Within a mean-field microkinetic model on optB88-vdW//rev-vdW-DF2 (worse than guessing on published processes), thermal ALD of Ni on Ni(111) from NiCp2, then HCOOH (doses: 10 Pa for 2 s then 100 Pa for 10 s, with 5 s purges) (remark: this model missed its lab check; the model has no sink for the precursor's carbon, so any that stays limits growth; no sign that the precursor is stable) is found to have a maximum deposition temperature within the ALD window, scanned from 50 to 400 °C of 400 °C.